Calculated properties

Task: estimate the RPBE//rev-vdW-DF2 result for the reaction Ru(acac)2(CO)2(g) + 3 HCHO(g) → Ru(s) + 3 C2H2(g) + 9 CO(g) + 7 H2(g) (acac: acetylacetonate) (remark: this method missed its lab check, putting depositions too far uphill).
Answer: reaction energy (electronic) 14.51 eV, Gibbs free energy change at 200 °C for gaseous reactants and products each at 1 bar 2.19 eV, Gibbs free energy change at 300 °C for gaseous reactants and products each at 1 bar 0.05 eV and Gibbs free energy change at 400 °C for gaseous reactants and products each at 1 bar -2.09 eV

Task: estimate the r²SCAN+rVV10//rev-vdW-DF2 result for the reaction 5 PtSi(s) + Pt(PF3)4(g) → 2 Pt2Si(s) + 2 PtP2(s) + 3 SiF4(g) (remark: this method missed its lab check, putting depositions too far uphill).
Answer: reaction energy (electronic) -10.92 eV, Gibbs free energy change at 200 °C for gaseous reactants and products each at 1 bar -11.92 eV, Gibbs free energy change at 300 °C for gaseous reactants and products each at 1 bar -12.11 eV and Gibbs free energy change at 400 °C for gaseous reactants and products each at 1 bar -12.29 eV

Task: estimate the RPBE//rev-vdW-DF2 result for the reaction 3 Al(CH3CH(CH2)CH3)3(g) + Ti(N(CH3)2)4(g) → Al3Ti(s) + 9 CH3C(CH2)CH3(g) + 4 CH3NCH2(g) + 13/2 H2(g) (remark: this method missed its lab check, putting depositions too far uphill).
Answer: reaction energy (electronic) 8.11 eV, Gibbs free energy change at 200 °C for gaseous reactants and products each at 1 bar -4.51 eV, Gibbs free energy change at 300 °C for gaseous reactants and products each at 1 bar -6.73 eV and Gibbs free energy change at 400 °C for gaseous reactants and products each at 1 bar -8.96 eV

Q: What does rev-vdW-DF2 give for the reaction Ti(CH3CH(CH3)O)4(g) + 5/2 [AlH(CH3)2]2(g) → TiAl(s) + 4 Al(CH3CH(CH3)O)(CH3)2(g) + 3/2 H2(g) + 2 CH4(g) (remark: this method missed its lab check, putting depositions too far uphill)?
A: The reaction energy (electronic) is 0.26 eV, the Gibbs free energy change at 200 °C for gaseous reactants and products each at 1 bar is -2.44 eV, the Gibbs free energy change at 300 °C for gaseous reactants and products each at 1 bar is -3.00 eV and the Gibbs free energy change at 400 °C for gaseous reactants and products each at 1 bar is -3.55 eV.

Q: What does optB88-vdW//rev-vdW-DF2 give for the reaction Rh(CH2CHCH2)(CO)2(g) + 1/2 H2(g) → Rh(s) + CH3CHCH2(g) + 2 CO(g) (remark: this method missed its lab check, putting depositions too far uphill)?
A: The reaction energy (electronic) is 0.62 eV, the Gibbs free energy change at 200 °C for gaseous reactants and products each at 1 bar is -0.44 eV, the Gibbs free energy change at 300 °C for gaseous reactants and products each at 1 bar is -0.66 eV and the Gibbs free energy change at 400 °C for gaseous reactants and products each at 1 bar is -0.88 eV.

Task: estimate the optB88-vdW//rev-vdW-DF2 result for the reaction Ir(C2H4)2Cp(g) + 6 chd(g) → Ir(s) + 7 C6H6(g) + 7/2 H2(g) + 3 CH4(g) (chd: 1,3-cyclohexadiene) (remark: this method missed its lab check, putting depositions too far uphill).
Answer: reaction energy (electronic) -5.82 eV, Gibbs free energy change at 200 °C for gaseous reactants and products each at 1 bar -10.31 eV, Gibbs free energy change at 300 °C for gaseous reactants and products each at 1 bar -11.06 eV and Gibbs free energy change at 400 °C for gaseous reactants and products each at 1 bar -11.83 eV

Q: What does optB88-vdW//rev-vdW-DF2 give for the reaction Rh(CH2CHCH2)3(g) + AlI3(g) + 3/2 H2(g) → RhAl(s) + 3 CH3CHCH2(g) + 3/2 I2(g) (remark: this method missed its lab check, putting depositions too far uphill)?
A: The reaction energy (electronic) is -1.22 eV, the Gibbs free energy change at 200 °C for gaseous reactants and products each at 1 bar is -2.05 eV, the Gibbs free energy change at 300 °C for gaseous reactants and products each at 1 bar is -2.27 eV and the Gibbs free energy change at 400 °C for gaseous reactants and products each at 1 bar is -2.47 eV.

Q: What does RPBE//rev-vdW-DF2 give for the reaction Cu(acac)2(g) + 2 [AlCl3]2(g) + 4 H2(g) → CuAl2(s) + 2 Al(acac)Cl2(g) + 8 HCl(g) (acac: acetylacetonate) (remark: this method missed its lab check, putting depositions too far uphill)?
A: The reaction energy (electronic) is 3.99 eV, the Gibbs free energy change at 200 °C for gaseous reactants and products each at 1 bar is 1.86 eV, the Gibbs free energy change at 300 °C for gaseous reactants and products each at 1 bar is 1.42 eV and the Gibbs free energy change at 400 °C for gaseous reactants and products each at 1 bar is 0.98 eV.

Task: estimate the r²SCAN+rVV10//rev-vdW-DF2 result for the reaction MoO2(acac)2(g) + 4/3 AlH3(N(CH3)3)(g) → Mo(s) + 4/3 AlH2(acac)(g) + 4/3 N(CH3)3(g) + 10/3 CO(g) + 3 H2(g) (acac: acetylacetonate) (remark: this method missed its lab check, putting depositions too far uphill).
Answer: reaction energy (electronic) 5.07 eV, Gibbs free energy change at 200 °C for gaseous reactants and products each at 1 bar -0.27 eV, Gibbs free energy change at 300 °C for gaseous reactants and products each at 1 bar -1.22 eV and Gibbs free energy change at 400 °C for gaseous reactants and products each at 1 bar -2.17 eV

Task: estimate the optB88-vdW//rev-vdW-DF2 result for the reaction Ta((CH3)3CN)(N(CH3)2)3(g) + 2 SiHCl3(g) → TaSi2(s) + CH3C(CH2)CH3(g) + 2 CH3NCH2(g) + 2 HCN(g) + 3/2 H2(g) + 6 HCl(g) (remark: this method missed its lab check, putting depositions too far uphill).
Answer: reaction energy (electronic) 11.80 eV, Gibbs free energy change at 200 °C for gaseous reactants and products each at 1 bar 4.21 eV, Gibbs free energy change at 300 °C for gaseous reactants and products each at 1 bar 2.86 eV and Gibbs free energy change at 400 °C for gaseous reactants and products each at 1 bar 1.50 eV

Q: What does optB88-vdW//rev-vdW-DF2 give for the reaction 3 Mo(N(CH3)2)4(g) + 1/2 Si2Cl6(g) → Mo3Si(s) + 12 CH3NCH2(g) + 9/2 H2(g) + 3 HCl(g) (remark: this method missed its lab check, putting depositions too far uphill)?
A: The reaction energy (electronic) is 11.35 eV, the Gibbs free energy change at 200 °C for gaseous reactants and products each at 1 bar is -1.90 eV, the Gibbs free energy change at 300 °C for gaseous reactants and products each at 1 bar is -4.24 eV and the Gibbs free energy change at 400 °C for gaseous reactants and products each at 1 bar is -6.59 eV.

Q: What does optB88-vdW//rev-vdW-DF2 give for the reaction 4 Ti(CH3)Cl3(g) + 5/2 [AlH(CH3)2]2(g) → TiAl2(s) + 3 TiCl4(g) + 3 Al(CH3)3(g) + 5 CH4(g) (remark: this method missed its lab check, putting depositions too far uphill)?
A: The reaction energy (electronic) is -2.48 eV, the Gibbs free energy change at 200 °C for gaseous reactants and products each at 1 bar is -4.49 eV, the Gibbs free energy change at 300 °C for gaseous reactants and products each at 1 bar is -4.96 eV and the Gibbs free energy change at 400 °C for gaseous reactants and products each at 1 bar is -5.41 eV.